Calculated properties

revPBE+D3 run on CuHg(SeO₃)₂ (P2₁/c) finished: heat of formation = -0.56 eV per atom
r2SCAN0 run on 1T-ZrS₂ (P-3m1) finished: computed minimum direct energy gap = 3.51 eV
B3LYP run on cubic Zr₃N₄, at the r²SCAN equilibrium geometry finished: computed minimum direct energy gap = 2.04 eV; vs lab value: band gap 1.6 eV (cubic Th3P4 type, direct; spectroscopy combined with theory, soft X-ray spectroscopy)
vdW-DF-cx run on VMoO5 (P4/n) (remark: in its own antiferromagnetic order) finished: net spin moment = 0.00 μB per atom